Calculated properties

Ag3AuHg2O8 (P-1) by HSE12 (remark: doubtful: it includes the strain energy of another functional's geometry) => E_mix (ref. Ag2HgO4 and Au2HgO4, both I41/a) -2.186 meV atom⁻¹
AgAu3Hg2O8 (No. 2) by hybrid DFT (HSE06) (remark: doubtful: it includes the strain energy of another functional's geometry) => E_mix (ref. Ag2HgO4 and Au2HgO4, both I41/a) -2.760 meV atom⁻¹